DFT results

With r²SCAN on r²SCAN+rVV10 geometries, we obtain for a Cl atom (bonded to Si; one of 6 alike) of intact adsorbed Si2Cl6 on dimerized Si(100) (2×1) fully covered by NH2/H pairs, one per dimer, with the NH2 groups in line along one side of the row (adsorbate coverage of 0.85 per nm²) a Bader charge of Cl (ground state) of -0.74 e, a Bader charge of Cl (with the core hole, counting its charge) of -0.01 e, an adsorbate's gain of Bader electrons with the core hole (which overstates the charge transfer) of 0.13 and a range of the initial-state Cl 2p3/2 shifts over the like atoms (highest less lowest) of 0.35 eV.

With RPBE, we obtain for iron cluster containing 6 atoms, supported on silver(111) (unreacted with the surface) (remark: the same calculation in r2SCAN+rVV10 missed its lab check) an energy of the heaped or upright form less the flat-lying form of -0.71 eV.

With harmonic transition-state theory on RPBE//rev-vdW-DF2, we obtain for the reaction SiBr3N(CH3)2* → N(CH3)2* + SiBr3* on Si-terminated Mo5Si3(110) (remark: only an estimate, as no saddle converged; further bonds break past the saddle) a log10 of the backward rate constant in s⁻¹ (300 °C, per site at unit coverages) of 7.0 and a log10 of the reaction probability per collision from the gas (300 °C) of -12.6.

Calculations on cleavage along a (10-10) plane decorated with H interstitials in GaN (space group P63mc) (hexagonal wurtzite, hydrogen sheet concentration 12.09 atoms per nm² or 2 for every primitive 2D cell, uncharged cell, split between atomic planes spaced 1.84 Å, each surface exposing both Ga and N) with r2SCAN (remark: the guests' form in the crystal is probably only metastable) yield a rigid separation energy (at a rigid opening of 2.2 Å) of 1.501 J/m² and a rigid separation energy (rigidly separated, far apart) of 1.653 J/m².

With HSE06 (partly with r²SCAN force constants) + T-matrix, we obtain for the Mn interstitial in wurtzite AlN (space group P63mc) (charge state +1) (remark: not checked against measurements; the defect's scattering is probably a little low; a charged defect's resonance can depend on the cell's size) a lowest resonant phonon-scattering frequency (sharp or broad, from the scattering phase shifts) of 8.4 THz.

With r²SCAN on r²SCAN+rVV10 geometries, we obtain for a surface Hf atom (bonded to 6 O; 1.7 Å below the adsorbate-free surface's top heavy atom) beside adsorbed atomic O on monoclinic HfO2(001) after amination, with bridge-bonded NH2 at 3.8 nm⁻² and bridge-bonded OH at 3.8 nm⁻² (adsorbate coverage of 0.95 per nm²) (remark: the surface is metastable, as it has a lower form; at best metastable, as a reacted form is lower; a bond of the surface opens) a Bader charge of Hf (ground state) of 2.61 e and a Bader charge of Hf (with the core hole, counting its charge) of 2.75 e.

With r²SCAN ΔSCF on r²SCAN+rVV10 geometries, we obtain for an O atom (in O4Ru; bonded to Ru, and to C of the surface) of reacted RuO4 (turned into CH3O4Ru (with CH3 from the slab, on Si)) on α-cristobalite SiO2(101) surface with 4.9 Si-CH3 groups per nm² (adsorbate coverage of 0.61 per nm²) (remark: its lab check passed, but had no case like this; other products may be lower; less sure, as electrons probably drifted into a level that the hole pulls down) a core-level O 1s binding energy (from the vacuum level of the adsorbate-free surface, calibrated to one measured line) of 537.63 eV, a core-level O 1s binding-energy shift (relative to the substrate's own line) of 0.81 eV and a final-state (screening) part of the O 1s shift (relative to the substrate's own line) of -1.05 eV.

With r²SCAN on HSE06 geometries, we obtain for a defect pair of Ga substituting for Al and the O vacancy in theta-Al2O3 (charge -1, spin 1/2, on the Al site with 4 O at a mean 1.77 Å and the O site with 3 Al at a mean 1.79 Å, about C1 symmetry, nucleus: O with 2 Al at 1.80 to 1.84 Å and 1 Ga at 1.91 Å, 4.36 Å from the atom with the most spin) a quadrupole coupling eQVzz/h of ¹⁷O of 2.49 MHz and a net spin on the atom (in its Voronoi cell) of 0.042 electrons.

With HSE06, we obtain for a normal As-As bond close to the interface between Al2O3 and the As-terminated GaAs(001) surface (1.5 Å into the GaAs from interface 2, the lower As-terminated (001) face of GaAs against Al2O3, total charge +1, reaction: among the atoms of As-H-As, a step that breaks As-H, As-As and O-Al and forms As-As, As-Al and O-H) (remark: one path at one site in one model; an end point may not be fully relaxed; the products have a lower arrangement; not checked against measurements) a reaction energy (final less initial state) of 1.91 eV.

Calculations on interstitial hydrogen in amorphous indium tungsten zinc oxide (In:W:Zn = 3:1:2) with DD-PBE0 + transition-state theory with r²SCAN prefactors (remark: a learned potential made the glass; the activation energy is too high, to judge by measurements on In-Ga-Zn oxides) yield a standard deviation over samples of the activation energy of the defect's diffusivity (charge +1, 100 to 400 °C) of 0.18 eV.

Calculations on a defect pair of Cl substituting for O and Sr substituting for Zr in monoclinic O2Zr (space group P21/c) (charge -2, spin 1/2, on the O site with 3 Zr at a mean 2.09 Å, about C1 symmetry, nucleus: O with 4 Zr at 2.13 to 2.23 Å, 2.15 Å from the atom with the most spin) with HSE06 yield a principal ¹⁷O hyperfine value (smallest in size) of 2.45 MHz, a principal ¹⁷O hyperfine value (middle in size) of 3.65 MHz, a principal ¹⁷O hyperfine value (largest in size) of -5.85 MHz and a core-polarization part of the isotropic ¹⁷O hyperfine coupling of 0.75 MHz.

Calculations on a freestanding 1.12-nm-thick (101)-oriented thin film of Al2Cu (space group I4/mcm) (18-atomic-layer slab, both surfaces Al-terminated, unrelaxed spacing of 0.34 Å to the subsurface Cu layer, ordered H adlayer (4.3 atoms/nm²) on the top surface, T = 300 K, transport along [1-1-1]) with r2SCAN (remark: not checked against measurements) yield a ballistic conductance per width of 6.87 G₀/nm, a ballistic conductance per cross-sectional area of 0.474 ×10¹⁵ S/m², a ratio to the bulk's ballistic conductance per area of 0.496 and a ratio to the bulk's conductivity (at the same constant relaxation time) of 0.319.